{"compound": "rock-salt ZrN", "space_group": "Fm-3m", "system": "P substituting for N, 25% P", "method": "PBE", "density of states N(E) averaged over approximately E_F ± 0.4 eV [states/eV per atom]": 0.394}
{"compound": "Nb3SeS5", "space_group": "Cm", "method": "rev-vdW-DF2", "remark": "doubtful", "density of states N(E) averaged over approximately E_F ± 0.4 eV [states/eV per atom]": 0.703}